1. bare diamond(001)-2×1, neutral Al atom on C's site, 1.01 nm² cell: HSE06-D3(BJ)//r2SCAN+rVV10 (remark: r2SCAN+rVV10 missed its lab check; a structure isn't fully relaxed; includes a rearrangement of the surface; its electronic state is in doubt; the dopant has lost some of that site's bonds) ΔE<sub>seg</sub> (L9 → L2), <0 favourable -4.69 eV
2. clean Si(001)-2×1, calculated in a cell of four dimers, neutral C atom on Si's site, 1.18 nm² cell: RPBE//r2SCAN+rVV10 (remark: r2SCAN+rVV10 missed its lab check) segregation energy L9 → L2, negative if segregation is favoured -0.24 eV
3. clean Si(001)-(2×1) with a top layer of As, neutral Al atom on Si's site, 2.36 nm² cell: r2SCAN+rVV10 (remark: this method missed its lab check) ΔE<sub>seg</sub> (L9 → L2), <0 favourable -0.73 eV, energy of the atom in the third layer between the dimer rows relative to the ninth layer -0.35 eV, energy of the atom in the fourth layer between the dimer rows relative to the ninth layer -0.18 eV, segregation energy to the 4th atomic layer from the 9th, under a dimer row (negative = energetically favored) 0.20 eV, segregation energy from the ninth to the sixth atomic layer, negative if favourable -0.02 eV